DFT results

Compound & Symmetry & System & Method & Remark & Result \\
\hline
Mg2HgSSe2 & Cmc21 & - & DFT-PBEsol & - & Hill-averaged shear modulus G$_{H}$ 14.90 GPa; isotropic Young's modulus in the Voigt–Reuss–Hill (VRH) scheme 40.77 GPa; ν (Hill average) 0.368; longitudinal wave velocity of the polycrystalline aggregate 3.891 km/s; v$_{t}$ (polycrystal) 1.779 km/s \\
C$_{5}$N$_{4}$ & R3c, no. 161 & at 3 GPa & HSE06+D3 & - & CBM effective mass 1.64 m_e \\
BaNiIrSi$_{2}$ & I-4m2, no. 119 & - & DFT-PBEsol & - & E$_{form}$ -0.65 eV atom⁻¹ \\
GaB$_{4}$N$_{2}$P$_{3}$ & R3m, no. 160 & - & r²SCAN+rVV10 & - & near-Fermi-level density of states (DOS, window half-width ≈ 0.2 eV) 0.124 states/eV per atom \\
Co$_{7}$Ni$_{2}$ & P-31m, no. 162 & - & MEAM (force field) & - & Hill-averaged shear modulus G$_{H}$ 88.04 GPa; isotropic Young's modulus in the Voigt–Reuss–Hill (VRH) scheme 231.3 GPa; single-crystal elastic constant C11 336.6 GPa; single-crystal elastic constant C12 148.3 GPa; single-crystal elastic constant C13 137.9 GPa; single-crystal elastic constant C33 337.6 GPa \\
Cd$_{2}$HgZnTe$_{4}$ & Cm, no. 8 & +4.5% shear strain between [001] and [010] & DFT-r2SCAN & - & computed band gap 0.65 eV \\
Ge$_{4}$Si$_{5}$C$_{3}$ & Cm, no. 8 & - & DFT (LDA) & - & near-Fermi-level density of states (DOS, window half-width ≈ 0.4 eV) 0.289 states/eV per atom \\
TiNiAl3 & P3m1 & - & DFT-r2SCAN & - & theoretical density 3.939 g/cm3; mean nearest-neighbor separation 2.536 Å; cell parameter a 4.119 Å; lattice constant c 5.380 Å; mean bond length between the Ni site and its 11 nearest neighbours 2.630 Å \\
ordered Ge$_{0.5}$Si$_{0.5}$O$_{2}$ & I4$_{1}$md, no. 109 & +1.5% biaxial strain in the (001) plane & GW (G0W0@PBE) & - & computed band gap 5.49 eV \\
Zr$_{4}$MoC$_{4}$ & I4/m, no. 87 & - & WC & - & computed band gap 0.00 eV \\
HfFeNiSi2 & I-4m2 & - & DFT-r2SCAN & - & E$_{form}$ -0.61 eV atom⁻¹ \\
In$_{2}$Ga$_{3}$P$_{4}$As & Cm, no. 8 & - & GLLB-SC & - & computed min. direct gap 1.553 eV \\
K$_{2}$BaIrO$_{4}$ & I-4m2, no. 119 & +2% biaxial strain in the (001) plane, other dimensions held & AK13 & - & computed band gap 1.13 eV \\
MgCdHg$_{2}$Te$_{4}$ & P3m1, no. 156 & - & PET-OMat-S (machine-learned potential) & - & bulk modulus B$_{0}$ 32 GPa \\
triiron boride & Pnma, no. 62 & +2% biaxial strain in the (010) plane, other dimensions held & PBEsol+DMFT & - & computed band gap 0.00 eV \\
Zr4AlCN4 & Imm2 & - & N12 & doubtful: it includes the strain energy of another functional's geometry & E$_{form}$ -1.28 eV atom⁻¹ \\